Simulation summary

Within PBEsol on r²SCAN geometries, N on O's site (1.6 Å into the amorphous HfO2 from the electrode's outer plane; nearest its centre are N at 0.0 Å, Al at 1.8 Å and Hf at 2.0 Å) in a stack of amorphous HfO2 between Ti3AlC(001) electrodes (remark: atoms' shifts narrowly missed their lab check; one small model of the interface; the stack's own moments are left out) is found to have an Al 2p ΔBE due to the defect (initial state, single atom, r = 3.7 Å from the defect centre) of -0.02 eV, an O 1s ΔBE due to the defect (initial state, single atom, r = 3.7 Å from the defect centre) of -0.02 eV and a Ti 2p ΔBE due to the defect (initial state, single atom, r = 3.7 Å from the defect centre) of 0.00 eV.
A Si dangling bond (backed by two Si and one O) (charge 0; spin moment 1 μB; 0.6 Å into the Si from the interface; nearest its centre are Si at 0.0 Å, O at 1.7 Å and Si at 2.3 Å) in a stack of (001)Si/Al$_2$O$_3$ structure was studied in PBEsol on HSE06 geometries (remark: atoms' shifts narrowly missed their lab check; one small model of the interface), where its Al 2p ΔBE due to the defect (initial state, single atom, r = 3.4 Å from the defect centre) equals 0.01 eV, its O 1s ΔBE due to the defect (initial state, single atom, r = 3.4 Å from the defect centre) equals -0.04 eV, its mean initial-state Si 2p core-level shift (CLS) in binding energy due to the defect for 2 atoms at 3.6 Å from its centre equals 0.03 eV, its O 1s ΔBE due to the defect (initial state, single atom, r = 3.7 Å from the defect centre) equals -0.02 eV, its Si 2p ΔBE due to the defect (initial state, single atom, r = 3.8 Å from the defect centre) equals 0.00 eV and its O 1s ΔBE due to the defect (initial state, single atom, r = 3.8 Å from the defect centre) equals 0.05 eV.